Simulation summary

## NbVO5 in P21/m
HSE06+D3 results
ΔE_mix vs. P21/m V2O5 and P21/m Nb2O5: 29.67 meV atom⁻¹